AM05 gives In7Pt4Rh2Sn in Pm, monoclinic (uniaxial [100] strain of +1.6%) an electronic density of states near the Fermi level (within about 0.4 eV) of 0.510 states/eV per atom.